Q: What does transition-state theory on HSE06-D3(BJ)//r2SCAN+rVV10 give for the etch step (*Ge)2(*GeH)Ge(SH) + HCl(g) → (*Ge)(*GeH)GeCl(SH) + *GeH (HCl breaking the Ge-Ge back bond) on Ge(100)-(2×1), with one SH and one H on each dimer, and every SH on the same side of the row (at a site where one Ge atom starts bonded to S at 2.26, Ge at 2.45, Ge at 2.46, Ge at 2.50 Å, 1.28 nm² cell) (remark: r2SCAN+rVV10 missed its lab check on barriers; a lower path may exist)?
A: The log10 of the gas-surface reaction rate per open site in s⁻¹ at 1 Torr and 25 °C, gas phase as the initial state is -15.0, the log10 of the gas-surface reaction rate per open site in s⁻¹ at 1 Torr and 250 °C, gas phase as the initial state is -7.4, the log10 of the gas-surface reaction rate per open site in s⁻¹ at 1 Torr and 600 °C, gas phase as the initial state is -3.2, the base-10 logarithm of the forward rate constant in s⁻¹ at 25 °C, with the adsorbed state as the initial state is -10.0, the base-10 logarithm of the forward rate constant in s⁻¹ at 250 °C, with the adsorbed state as the initial state is -0.2 and the base-10 logarithm of the forward rate constant in s⁻¹ at 600 °C, with the adsorbed state as the initial state is 5.1.

Task: estimate the transition-state theory on HSE06-D3(BJ)//r2SCAN+rVV10 result for the reaction N-SiH2(NH2)* + NH3 → N-SiH(NH2)2* + H2 (co-reactant's ligand exchange; following N-H* + SiH2(NEt2)2 → N-SiH2(NEt2)* + HNEt2 and then N-SiH2(NEt2)* + NH3 → N-SiH2(NH2)* + HNEt2; the grafted Si is bonded to one NH of the surface) on (0001) face of β-Si3N4 bearing 6.0 NH2 and 6.0 NH per 100 Å² (slab area 1.50 nm² per cell) (remark: r2SCAN+rVV10 missed its lab check on barriers).
Answer: common logarithm of the reaction rate in s⁻¹ per open site under 1 Torr of reactant gas at 100 °C -14.0, common logarithm of the reaction rate in s⁻¹ per open site under 1 Torr of reactant gas at 200 °C -10.7, common logarithm of the reaction rate in s⁻¹ per open site under 1 Torr of reactant gas at 300 °C -8.6, common logarithm of the reaction rate in s⁻¹ per open site under 1 Torr of reactant gas at 400 °C -7.1, log_10 k(100 °C) for barrier crossing by the adsorbed reactant (k in s⁻¹) -8.9 and log_10 k(200 °C) for barrier crossing by the adsorbed reactant (k in s⁻¹) -4.7

Q: What does transition-state theory on rev-vdW-DF2//r2SCAN+rVV10 give for the etch step (*O)3SiF + H(g) → (*O)2SiHF + *O• (H• breaking the Si-O back bond, from the Si side) on F-covered amorphous SiO2 (4.1 F atoms/nm²) (initial bond lengths at one Si site: Si–F 1.56 Å, Si–O 1.61, 1.62, 1.63 Å, cell area 1.45 nm²) (remark: r2SCAN+rVV10 missed its lab check on barriers; one patch of a glass that a learned potential made; one site of one small amorphous model; semilocal DFT tends to lower or remove radicals' barriers; the surface is metastable, as it has a lower form)?
A: The log10 of the gas-surface reaction rate per open site in s⁻¹ at 1 Torr and 25 °C, gas phase as the initial state is -27.8, the log10 of the gas-surface reaction rate per open site in s⁻¹ at 1 Torr and 250 °C, gas phase as the initial state is -13.7 and the log10 of the gas-surface reaction rate per open site in s⁻¹ at 1 Torr and 600 °C, gas phase as the initial state is -6.2.

Q: What does transition-state theory on r2SCAN+rVV10 give for the reaction O-H* + SiH2Cl2 → O-SiH2Cl* + HCl (first ligand exchange) on wurtzite ZnO(10-10) with a hydroxylated surface: terminal OH 3.0 nm⁻², bridging OH 3.0 nm⁻², H2O 3.0 nm⁻² (periodic surface cell, 1.34 nm²) (remark: this method missed its lab check on barriers; a higher saddle may lie on the way)?
A: The common logarithm of the barrier-crossing frequency per free site, in s⁻¹, from the gas at 1 Torr and 200 °C is 2.8, the common logarithm of the barrier-crossing frequency per free site, in s⁻¹, from the gas at 1 Torr and 300 °C is 2.5, the common logarithm of the barrier-crossing frequency per free site, in s⁻¹, from the gas at 1 Torr and 400 °C is 2.4, the base-10 logarithm of the rate constant (s⁻¹) at 100 °C, with the adsorbed state as the initial state is 1.6, the base-10 logarithm of the rate constant (s⁻¹) at 200 °C, with the adsorbed state as the initial state is 4.0 and the base-10 logarithm of the rate constant (s⁻¹) at 300 °C, with the adsorbed state as the initial state is 5.6.

Task: estimate the transition-state theory on r2SCAN+rVV10 result for the reaction Si2H6(g) → Si2H5* + H* (dissociative adsorption) at two top atoms that face each other across a trough (bare Si and bare Si) on otherwise H-covered Si(110) (1.25 nm² cell) (remark: this method missed its lab check on barriers; a barrierless path may exist).
Answer: common logarithm of the barrier-crossing frequency per free site, in s⁻¹, from the gas at 1 Torr and 400 °C 3.3, common logarithm of the barrier-crossing frequency per free site, in s⁻¹, from the gas at 1 Torr and 600 °C 3.2, common logarithm of the barrier-crossing frequency per free site, in s⁻¹, from the gas at 1 Torr and 800 °C 3.2, common logarithm of the barrier-crossing frequency per free site, in s⁻¹, from the gas at 1 Torr and 1000 °C 3.3, base-10 logarithm of the rate constant (s⁻¹) at 400 °C, with the adsorbed state as the initial state 11.0 and base-10 logarithm of the rate constant (s⁻¹) at 600 °C, with the adsorbed state as the initial state 11.1

Task: estimate the transition-state theory on HSE06-D3(BJ)//r2SCAN+rVV10 with a ωB97M-V cluster correction result for the etch step (*Si)3CH + NF2(g) → (*Si)3C• + NHF2(g) (NF2• taking H) on 4H-SiC(000-1), with one H on each top C atom (0.98 nm² cell) (remark: r2SCAN+rVV10 missed its lab check on barriers; on the hexagonally stacked one of this polytype's two terraces; semilocal DFT tends to lower or remove radicals' barriers; the products lie above the transition state).
Answer: log10 of the elementary-step rate per free surface site in s⁻¹ from the gas at p = 1 Torr and T = 25 °C -12.1, log10 of the elementary-step rate per free surface site in s⁻¹ from the gas at p = 1 Torr and T = 250 °C -5.8 and log10 of the elementary-step rate per free surface site in s⁻¹ from the gas at p = 1 Torr and T = 600 °C -2.2

Q: What does transition-state theory on r2SCAN+rVV10 give for the reaction Ga(CH3)3(g) → Ga(CH3)2* + CH3* (dissociative adsorption) at two atoms of one trimer (bare As and bare As) on clean InAs (111)B substrate with the (2×2) surface structure (periodic surface cell, 1.92 nm²) (remark: this method missed its lab check on barriers)?
A: The common logarithm of the barrier-crossing frequency per free site, in s⁻¹, from the gas at 1 Torr and 400 °C is -7.1, the common logarithm of the barrier-crossing frequency per free site, in s⁻¹, from the gas at 1 Torr and 550 °C is -5.7, the common logarithm of the barrier-crossing frequency per free site, in s⁻¹, from the gas at 1 Torr and 700 °C is -4.7, the base-10 logarithm of the rate constant (s⁻¹) at 400 °C, with the adsorbed state as the initial state is 0.8, the base-10 logarithm of the rate constant (s⁻¹) at 550 °C, with the adsorbed state as the initial state is 2.9 and the base-10 logarithm of the rate constant (s⁻¹) at 700 °C, with the adsorbed state as the initial state is 4.3.

Task: estimate the transition-state theory on HSE06-D3(BJ)//r2SCAN+rVV10 result for the reaction SiH3CH3(g) → SiH2CH3* + H* (dissociative adsorption; SiH2CH3 goes to the Ge atom and H to the Sn atom) at the two atoms of one dimer (bare Ge and bare Sn) on otherwise hydrogen-covered germanium (001)-(2×1) surface (periodic surface cell, 2.56 nm²) (remark: r2SCAN+rVV10 missed its lab check on barriers).
Answer: common logarithm of the barrier-crossing frequency per free site, in s⁻¹, from the gas at 1 Torr and 300 °C -2.1, common logarithm of the barrier-crossing frequency per free site, in s⁻¹, from the gas at 1 Torr and 400 °C -1.4, common logarithm of the barrier-crossing frequency per free site, in s⁻¹, from the gas at 1 Torr and 500 °C -1.0, base-10 logarithm of the rate constant (s⁻¹) at 300 °C, with the adsorbed state as the initial state 3.6, base-10 logarithm of the rate constant (s⁻¹) at 400 °C, with the adsorbed state as the initial state 4.9 and base-10 logarithm of the rate constant (s⁻¹) at 500 °C, with the adsorbed state as the initial state 5.9

Task: estimate the transition-state theory on HSE06-D3(BJ)//r2SCAN+rVV10 with a ωB97M-V cluster correction result for the etch step H2O2(g) → H2O (near the surface, with no covalent bond to it) + O (on the site's own Ge and its neighbour Si), with the surface's Ge-Si (the named bond) parted (the first reaction of H2O2 near the Ge-Si dimer bond of (*Si)2(*SiH)GeH) on Si0.5Ge0.5(100)-(2×1), with one H on each dimer atom (near the site: one Si atom starts bonded to H at 1.49, Ge at 2.38, Ge at 2.39, Ge at 2.44 Å, 1.22 nm² cell) (remark: r2SCAN+rVV10 missed its lab check on barriers; another bond may react more easily; one random arrangement of the alloy).
Answer: log10 of the gas-surface reaction rate per open site in s⁻¹ at 1 Torr and 25 °C, gas phase as the initial state -16.1, log10 of the gas-surface reaction rate per open site in s⁻¹ at 1 Torr and 250 °C, gas phase as the initial state -8.1, log10 of the gas-surface reaction rate per open site in s⁻¹ at 1 Torr and 600 °C, gas phase as the initial state -3.7, base-10 logarithm of the forward rate constant in s⁻¹ at 25 °C, with the adsorbed state as the initial state -9.7 and base-10 logarithm of the forward rate constant in s⁻¹ at 250 °C, with the adsorbed state as the initial state -0.4